Simulation summary

PBE0-D3(BJ) on r2SCAN+rVV10 geometries predicts that the reaction B-N + HF → B-F + H-N of one molecule with one B-N bond in amorphous sp² network of BN (at a typical 1.46 Å bond making B–N–B angles of 121° and 129°, target B bonded to 3 N, leaving N to 3 B) (remark: the glass is a bond-switching model) has a computed gap of the cell at Γ (before the molecule comes) of 4.21 eV, a computed gap of the cell at Γ (with the molecule beside it, before it reacts) of 4.22 eV, a computed gap of the cell at Γ (at the transition state) of 4.19 eV and a computed gap of the cell at Γ (in the product) of 4.21 eV. r2SCAN gives a Zn atom (bonded to 5 O; 3.80 Å from the defect) at an O vacancy (charge 0; the missing O was bonded to 1 In, 1 Ga and 1 Zn; nearest metals In at 1.6 Å, Ga at 1.6 Å, Zn at 2.7 Å, Zn at 3.1 Å and Ga at 3.4 Å) in InGaZnO<sub>4</sub> in the amorphous state (remark: such values missed their lab check; a learned potential made the glass) a quadrupole coupling C_Q of ⁶⁷Zn of 11.8 MHz and a field-gradient asymmetry η of 0.77. HSE06-D3(BJ)//r2SCAN+rVV10 gives the reaction In* + 3 F* + 2 pyridine(g) → In vacancy + InF3(py)2(g) (py = pyridine) at a top In atom (originally bonded to 3 O and 3 F) on fluorinated bixbyite In<sub>2</sub>O<sub>3</sub>(111), F areal density 3.4 × 10¹⁴ cm⁻² (in-plane supercell area: 1.78 nm2) (remark: not checked against measurements) an overall reaction energy per atom removed of 3.48 eV. r2SCAN gives the 10 non-hydroxyl O atoms (those within 4 Å of the defect) at interstitial H (charge -1; as a hydroxyl; nearest metals Zn at 2.3 Å, Ga at 2.3 Å, Ga at 2.5 Å, Ga at 3.2 Å and Zn at 3.3 Å) in amorphous Ga-Zn-O with Ga:Zn = 1:1 (remark: not checked against measurements; a learned potential made the glass; it may ionize in a larger cell; metals trap two of the electrons, and in HSE06 such forms are almost never as stable as charge +1; includes a lasting rearrangement of the glass; without the cell's charged background, about 0.2 eV higher per unit of positive charge) a mean initial-state O 1s binding-energy shift (relative to the same atoms without the defect) of -0.10 eV. r2SCAN+rVV10 gives SiH4 adsorbed on bare TaC(100) (coverage 0.78 per nm², intact) a deformation energy of the surface of 0.49 eV, a deformation energy of the adsorbate of 2.94 eV, an interaction energy of the deformed adsorbate and surface of -4.60 eV, a nonlocal dispersion term of the adsorption energy of -0.28 eV, a zero-point energy change on adsorption of 0.04 eV and a highest harmonic wavenumber of the adsorbate of 2165 cm-1. LAK ΔSCF on r2SCAN geometries gives a Zn atom (neighbours O at 1.97, 2.11, 2.21 and 2.41 Å; H at 1.62 Å; nearest metal Zn at 2.70 Å; 1.62 Å from the defect) at interstitial H (charge -1; as H on metal; nearest metals Zn at 1.6 Å, In at 2.1 Å, Zn at 2.6 Å, Zn at 3.2 Å and Zn at 3.2 Å) in amorphous In-Zn-O with In:Zn = 1:5 (remark: not checked against measurements; a learned potential made the glass; usually not the lowest form at this charge; without the cell's charged background, about 0.2 eV higher per unit of positive charge) a core-level Zn 2p binding-energy shift (relative to its element's mean in the defect-free film) of 0.72 eV. harmonic transition-state theory on r2SCAN+rVV10//rev-vdW-DF2 predicts that *SiCl<sub>3</sub>N(CH<sub>3</sub>)<sub>2</sub> → *SiCl<sub>2</sub>N(CH<sub>3</sub>)<sub>2</sub> + *Cl on Mo<sub>3</sub>Si(110) (Si-terminated) (remark: the same calculation in rev-vdW-DF2 missed its lab check on barriers; an adsorbed state has a lower form, perhaps behind a barrier) has a log10 of the forward rate constant in s⁻¹ (200 °C) of 6.1, a log10 of the forward rate constant in s⁻¹ (300 °C) of 6.9 and a log10 of the forward rate constant in s⁻¹ (400 °C) of 7.5. rev-vdW-DF2 predicts that Mo_Zr in ZrSi<sub>2</sub>(021) (Si-terminated, site depth 1.1 Å) (axes c < a < b) (remark: this method missed its lab check on pure metals) has a substitution energy (Mo taken from solid Mo, Zr returned to solid Zr) of 1.31 eV and a segregation energy (from the like site 4.6 Å deep, negative if this site is favored) of -0.57 eV. PBEsol ΔSCF on HSE06 geometries gives an O atom (bonded to 3 Ga at 1.83 to 1.95 Å; 2.9 Å from the defect's centre; 3.5 Å into the β-Ga2O3 from the interface) at an O vacancy with added H (charge +1; 1.0 Å into the β-Ga2O3 from the interface) in a stack of amorphous Al2O3 on β-Ga2O3(-201) (remark: atoms' shifts narrowly missed their lab check; one small model of the interface; the glass has partly ordered) a core-level O 1s binding-energy shift (relative to the mean line inside the β-Ga2O3 without the defect) of 0.53 eV, an initial-state part of the O 1s shift (relative to the mean line inside the β-Ga2O3 without the defect) of 0.26 eV and a final-state (screening) part of the O 1s shift (relative to the mean line inside the β-Ga2O3 without the defect) of 0.27 eV. LDA gives Mg-doped wurtzite ZnO with Mg on 33.3% of cation sites ((0001) film, +3% biaxial strain, one Zn<sub>32</sub>Mg<sub>16</sub>O<sub>48</sub> SQS) (remark: not checked against measurements) a lattice constant a of 3.301 Å and a lattice constant c of 4.917 Å. r2SCAN+rVV10//rev-vdW-DF2 gives adsorbed CF<sub>3</sub> on Cu(111) (remark: the same calculation in rev-vdW-DF2 missed its lab check) a formation energy (against HF(g), CH4(g) and H2(g)) of 2.73 eV. RPBE//rev-vdW-DF2 gives the reaction SiF2N(CH3)2* → SiFN(CH3)2* + F* on Si-terminated NbSi2(10-12) an activation barrier from the adsorbed reactant of 1.16 eV. r2SCAN predicts that the Al impurity in a Σ7 [-111](321) symmetric tilt boundary of FCC Rh (substitutional solute on the Rh site, 1.23 atoms nm⁻²) has a shortest Al-Rh distance of 2.44 Å, a Bader charge of the Al solute of 2.09 e and an expansion normal to the boundary, relative to the clean one of -0.02 Å. transition-state theory with Eckart tunneling on PW6B95-D3(BJ)//ωB97X-D3(BJ) predicts that the gas-phase reaction CoCp2 + Si(OH)4 → Co(OSi(OH)3)Cp + CpH (second reactant: a molecular model of a silanol, in a model with no Si-H; surface modeled: silica) (remark: not checked against measurements; needs a change of spin, so may be far slower) has a log10 of the rate constant in cm³ molecule⁻¹ s⁻¹ (100 °C, quartet path, high-pressure limit) of -22.8, a log10 of the rate constant in cm³ molecule⁻¹ s⁻¹ (200 °C, quartet path, high-pressure limit) of -21.0, a log10 of the rate constant in cm³ molecule⁻¹ s⁻¹ (300 °C, quartet path, high-pressure limit) of -19.8 and a log10 of the rate constant in cm³ molecule⁻¹ s⁻¹ (400 °C, quartet path, high-pressure limit) of -18.9. RPBE ΔSCF on r2SCAN+rVV10 geometries gives a C atom (bonded to H and 2 C, and to Ni of the surface; one of 2 alike) of intact adsorbed benzene on clean NiSi(010) surface (indexed in Pnma with b as the shortest axis) (coverage 0.89 × 10¹⁴ cm⁻²) (remark: not checked against measurements; the thin slab distorts; the surface is metastable, as it has a lower form) a core-level C 1s binding-energy shift (relative to C bonded to H and 2 C in gaseous C6H6, after adding the adsorbate-free surface's work function) of -1.23 eV. ωB97M(2)//PBE0-D3(BJ) gives the gas-phase reaction Mo(OMe)6 → MoH(OMe)5 + HCHO (remark: not checked against measurements) an activation enthalpy at 298 K (one step) of 209.9 kJ/mol. ωB97X-D3(BJ) gives gaseous Rh(PF3)3⁺ (singlet, cation of: tris(trifluorophosphine)rhodium) a Hirshfeld charge on the Rh atom of 0.17 e, a least positive Hirshfeld charge on one trifluorophosphine ligand of 0.26 e and a most positive Hirshfeld charge on one trifluorophosphine ligand of 0.28 e. r2SCAN predicts that the B–vacancy complex (BSi–VO) in α-quartz silica (P3<sub>2</sub>21, #154) (spin magnetic moments of 0 and 1 μB in charge states +1 and 0, respectively, metastable in charge state 0) (remark: from an extrapolated curve; such values missed their lab check) has a relaxation energy (charge 0, from the geometry of charge +1) of 3.41 eV. DD-r2SCAN predicts that the Mo interstitial (Mo<sub>i</sub>) in m-hafnium oxide (spin state with total moment 1 μB for defect charge +1 and 0 μB for defect charge 0) (remark: the spin is unsure; such values missed their lab check) has a vertical emission energy if radiative (electron capture at charge +1) of 0.76 eV and a vertical photoionization energy (electron release from charge 0) of 2.44 eV. RPBE//rev-vdW-DF2 gives the reaction Al(acac)(CH3)2* → Al(acac)(CH3)* + CH3* on Mo(321) (acac: acetylacetonate) (remark: a stray imaginary mode, so a lower structure may lie near; the barrier may be far too high, as the path may not begin at the reactant's lowest pose; no saddle was found on the path) an energy of the proposed path's top above the adsorbed reactant of 1.23 eV and an energy of the proposed path's top relative to the gas-phase reactant of -0.23 eV. rev-vdW-DF2 on r2SCAN+rVV10 geometries predicts that the reaction Si-CH3 + H2 → Si-H + CH4 of one molecule with one Si-CH3 bond in p-OSG (SiCOH) with 2 CH3 per 3 Si (cell composition Si<sub>27</sub>C<sub>18</sub>O<sub>45</sub>H<sub>54</sub>) (representative scissile bond of 1.84 Å, attacked Si center bearing 3 O and 1 C, departing C bearing 3 H and 1 Si, angled 111°, 111° and 111° from that bond) (remark: the same calculation in r2SCAN+rVV10 missed its lab check on reaction energies; the glass is a bond-switching model) has a reaction energy (from the free gas and the empty glass, with the by-product removed to the gas, negative if favourable) of 0.03 eV. r2SCAN+rVV10//rev-vdW-DF2 predicts that the reaction Al(C2H5)3* → Al(C2H5)2* + C2H5* on Al/Ni-terminated NiAl(110) precovered with 6.4 Cl per nm² (0.94 nm² cell) (remark: the same calculation in rev-vdW-DF2 missed its lab check on clean surfaces' barriers; the layer rearranges into a higher form than its reference, and a lower one may exist; the search may have missed a lower arrangement of the layer) has an energy of the transition state relative to the gas-phase reactant of -0.80 eV. RPBE//r2SCAN+rVV10 predicts that the reaction Mn(acac)* + Cl* + Hacac(g) → Mn(acac)2* + HCl(g) at a top Mn atom (originally bonded to 5 Cl) on (10-14) MnCl<sub>2</sub> (in-plane supercell area: 1.58 nm2) (remark: not checked against measurements) has a reaction energy of the ligand's uptake of 1.01 eV. rev-vdW-DF2 gives parallel-stacked bilayer MoSe<sub>2</sub> in AbA AbA registry (under a normal load of 0.5 GPa, stacking sequence read from the bottom, uppercase = anion) (remark: not checked against measurements; sensitive to the choice of valence shells) an energy (enthalpy) relative to AbA BcB stacking of 94.68 meV per unit cell and an interlayer spacing between the facing atomic planes of 3.706 Å.